Ba3Hg4Pb7 (space group C2/m) was studied in r²SCAN, where its intrinsic resistivity at 300 K equals 161.1 μΩ cm.
Within r2SCAN+rVV10, Al2SnTe (space group I-42d) is found to have a total magnetic moment per atom of 0.00 μ_B/atom.
Cd4ZnS5 (space group R3m) was studied in r2SCAN's bands fitted to HSE06's (with spin-orbit coupling), where its band gap E_g used in the calculation (HSE06 including spin–orbit interaction, overlap counted as negative) equals 2.22 eV.
Within perturbation theory (r2SCAN), stannite Cu2SiTe4Zn (space group I-42m) is found to have an electronic dielectric constant supplied to AMSET of 11.2.